{"formula": "OH-terminated amorphous Al2O3 (7.2 OH nm⁻²)", "case": "reaction O-H* + MoO2(acac)2 → O-MoO2(acac)* + Hacac (MoO2(acac)2 = bis(acetylacetonato)dioxomolybdenum) at a full inhibitor layer of acetylacetone (enol) (bound by Hacac + OH* → C5H7O2* + H2O; 3.6 per nm²), less one molecule per cell,, lateral cell area: 1.11 nm²", "xc": "ωB97M-V//r2SCAN+rVV10", "remark": "not checked against measurements; one patch of a glass that a learned potential made; the inhibitors move aside, over an unknown barrier; the slab has a lower form; the top may be a constrained point on the way into the layer", "ΔE‡ relative to the separated reactants [eV]": -0.09}
{"formula": "methylated amorphous SiO2 with 2.8 Si-CH3/nm² and 1.4 OH/nm² (model of SiOCH)", "case": "reaction O-H* + Cu(dmap)2 → O-Cu(dmap)* + Hdmap (Cu(dmap)2 = bis(1-dimethylamino-2-propoxo)copper), lateral cell area: 1.45 nm²", "xc": "r2SCAN+rVV10", "remark": "one patch of a glass that a learned potential made; the slab may have a lower form", "partial charge of the reacting H atom at the transition state from Bader analysis [e]": 0.63, "partial charge of the reacting Cu atom at the transition state from Bader analysis [e]": 1.10, "partial charge of the reacting N atom at the transition state from Bader analysis [e]": -1.03}
{"formula": "germanium (100) surface, 2×1 dimer reconstruction, with one hydrogen atom on each dimer atom", "case": "aniline adsorbed, lateral cell area: 1.28 nm²", "xc": "r2SCAN+rVV10", "shift in the slab cell's dipole moment caused by adsorption (positive end towards vacuum counted as positive) [e Å]": 0.02, "vibrational zero-point term in the adsorption energy [eV]": 0.01, "entropy change on adsorption (harmonic approximation, 250 °C, 1 bar) [J/(mol K)]": -152}
{"formula": "amorphous HfO2 with 6.7 OH per nm²", "case": "reaction ZnEt2 → ZnEt* + Et* (ZnEt2 = diethylzinc), 1.19 nm² cell, gas at 10 Pa", "xc": "transition-state theory on ωB97M-V//r2SCAN+rVV10", "remark": "r2SCAN+rVV10 missed its lab check on sticking probabilities; one patch of a glass that a learned potential made; with estimated vibrations", "base-10 logarithm of the unimolecular rate constant from the adsorbed state in s⁻¹ at 250 °C": 7.0}
{"formula": "clean Mo(110) surface", "case": "reaction CH3S* → CH3* + S* at a full inhibitor layer of methanethiol (bound by MeSH → CH3S* + ½ H2; 7.8 per nm²), lateral cell area: 1.54 nm²", "xc": "transition-state theory on optB88-vdW//r2SCAN+rVV10", "remark": "r2SCAN+rVV10 missed its lab check on layers' densities and losses; the product can fall back, so it assumes a further step that takes 1 s; the products may lie far above their lowest places; with estimated vibrations", "log10(net TOF / s⁻¹) at 150 °C, without competing reactions": 2.7, "log10(net TOF / s⁻¹) at 250 °C, without competing reactions": 2.1, "log10(net TOF / s⁻¹) at 350 °C, without competing reactions": 1.7}
{"formula": "TiN(100) (clean surface)", "case": "reaction [C4H9S]* + RuCpEt(CO)2 → [C4H9S]Ru(C5H5)Et(CO)* + CO (RuCpEt(CO)2 = dicarbonyl(cyclopentadienyl)(ethyl)ruthenium) at a full inhibitor layer of butanethiol (bound by BuSH → C4H9S* + ½ H2; 5.6 per nm²), cell footprint 1.78 nm², gas pressure set to 10 Pa", "xc": "transition-state theory on optB88-vdW//r2SCAN+rVV10", "remark": "not checked against measurements; from a constrained structure, not a true saddle; the reference layer relaxed to a lower form; with estimated vibrations", "log10 of the reaction probability at 250 °C": -53.7}
{"formula": "TiC(100) (clean surface)", "case": "tetrakis(dimethylamido)hafnium adsorbed, lateral cell area: 1.21 nm²", "xc": "r2SCAN+rVV10", "shortest adsorbate–surface Hf–C distance (Hf of the adsorbate, C of the surface) [Å]": 2.42, "shortest adsorbate–surface N–Ti distance (N of the adsorbate, Ti of the surface) [Å]": 2.28, "percentage elongation of the most stretched Hf-N bond of the adsorbate [%]": 8, "Bader charge of the adsorbate [e]": -0.11}
{"formula": "amorphous Si3N4 surface with 4.3 NH2 nm⁻² and 4.3 NH nm⁻²", "case": "reaction [C9H21NO3Si]H* + Ru(EtCp)2 → [C9H21NO3Si]Ru(EtCp)* + EtCpH (Ru(EtCp)2 = bis(ethylcyclopentadienyl)ruthenium) at a full inhibitor layer of (3-aminopropyl)triethoxysilane (bound by APTES → SiC9H22NO3* + H*; 1.7 per nm²), lateral cell area: 1.16 nm²", "xc": "r2SCAN+rVV10", "remark": "not checked against measurements; a spectator ligand has slipped on or left its metal; an unconfirmed saddle; its edge-sharing tetrahedra may be unusually reactive; one patch of a glass that a learned potential made; the reference layer relaxed to a lower form; the slab has a lower form", "ΔE‡ relative to the separated reactants [eV]": 2.85, "ΔE‡ (from the adsorbed state) [eV]": 3.77}
{"formula": "W native oxide, modeled as a-WO3 with 4.1 OH/nm²", "case": "reaction Mo(MeCp)(CO)2(NO) → Mo(CO)2(NO)* + MeCp* (Mo(MeCp)(CO)2(NO) = dicarbonyl(methylcyclopentadienyl)(nitrosyl)molybdenum), lateral cell area: 1.46 nm²", "xc": "rev-vdW-DF2//r2SCAN+rVV10", "remark": "not checked against measurements; one patch of a glass that a learned potential made", "reaction energy from the separated reactants to the adsorbed products [eV]": 0.47}
{"formula": "hydroxylated m-ZrO2(-111) surface (4.5 bridging OH/nm²)", "case": "reaction [C6H5N]H* + Zr(NMe2)4 → [C6H5N]Zr(NMe2)3* + HNMe2 (Zr(NMe2)4 = tetrakis(dimethylamido)zirconium) at a full inhibitor layer of aniline (bound by aniline + OH* → C6H6N* + H2O; 2.3 per nm²), less one molecule per cell,, cell footprint 1.33 nm², gas pressure set to 10 Pa", "xc": "transition-state theory on HSE06-D3(BJ)//r2SCAN+rVV10", "remark": "not checked against measurements; with estimated vibrations", "base-10 logarithm of the unimolecular rate constant from the adsorbed state in s⁻¹ at 250 °C": 1.2}
{"formula": "disordered RuO2 layer on Ru(0001), with 3.8 OH per nm² (a model of ruthenium's native oxide), carrying the product of O-H* + RuO4 → O-RuO3(OH)*", "case": "reaction RuO3(OH)* + H2 → (RuO3(OH)·H2)* (with its H-H bond parted), lateral cell area: 1.57 nm²", "xc": "optB88-vdW//r2SCAN+rVV10", "remark": "not checked against measurements; its electronic state is in doubt; one patch of a glass that a learned potential made; the reference surface relaxed to a lower form; the surface rearranged as it relaxed", "ΔE‡ (from the adsorbed state) [eV]": 0.92, "ΔE‡ relative to the separated reactants [eV]": 0.93, "reaction energy from the separated reactants to the adsorbed products [eV]": -1.66}
{"formula": "bare c-TaN(100) (distorted)", "case": "reaction Ru(EtCp)2 → Ru(EtCp)* + EtCp* (Ru(EtCp)2 = bis(ethylcyclopentadienyl)ruthenium), lateral cell area: 1.54 nm²", "xc": "rev-vdW-DF2//r2SCAN+rVV10", "remark": "r2SCAN+rVV10 missed its lab check on barriers; a higher saddle may lie on the way; a structure isn't fully relaxed; its electronic state is in doubt; the ideal slab's distortion is peculiar to this cell; the saddle may be that of another motion", "ΔE‡ (from the adsorbed state) [eV]": 0.94, "ΔE‡ relative to the separated reactants [eV]": 0.04}